DFT results

We ran r2SCAN on SrYMg4Co2 intermetallic [No. 38] (remark: doubtful: a missing or small moment may come from starting with too little spin, or none) and found that its formation energy is 0.16 eV/atom.